Calculated properties

Crystal	Symmetry	Functional	Magnetic anisotropy constant K [MJ/m³]	E_MAE [meV per magnetic atom]
TiNi2Ir	P4/mmm	r2SCAN + SOC	-1.07	-0.17
calcite-type CrBO3	-	r2SCAN + SOC	-0.16	-0.043
Ti4In3	P6/mmm, #191	r2SCAN + SOC	0.022	0.0094
Sc4CoNi2	R-3m, #166	r2SCAN + SOC	0.012	0.0094